1. Al$_{3}$AuNi$_{4}$ (space group P4/mmm, #123), Zn$_{\mathrm{Al}}$ (site 1 of 3), 1 in 12: SG4 substitutional energy 0.8 eV